DFT results

compound; system; theory; remark; +3/+2 CTL referenced to the VBM of amorphous In3GaZn2O8 [eV]
near-interfacial V_O defect with one N atom added, a-HfO2 on a-In3GaZn2O8; distance from interface 1 into the amorphous In3GaZn2O8: 6.4 Å; TASK; "one site in one model; a metastable level in HSE06; the glass itself may hold the carrier; includes a wider rearrangement of the stack; the same calculation in HSE06 missed its lab check"; 0.57
carbon substituting for oxygen together with added hydrogen near the amorphous Al2O3/amorphous In3GaZn2O8 interface; distance from interface 1 into the amorphous In3GaZn2O8: 2.3 Å; HSE06 hybrid DFT; "one site in one model; one charge is only metastable; includes a wider rearrangement of the stack; its depth differs with its charge; this method missed its lab check"; 4.19